First-principles data

manganese(IV) selenite (Mn(SeO3)2) (P21/c, No. 14) by r²SCAN+U -> G 29 GPa, Young's modulus of elasticity 70 GPa
titanium tin antimonide (Ti10Sn3Sb3) (P-62m, No. 189) by r²SCAN+rVV10 -> G 42 GPa, Young's modulus of elasticity 113 GPa
TmTl7 (Fm-3m) by r2SCAN meta-GGA -> G 11 GPa, Young's modulus of elasticity 31 GPa
scandium hafnium nitride (ScHfN2) (I41/amd, No. 141) by r2SCAN meta-GGA -> G 190 GPa, Young's modulus of elasticity 454 GPa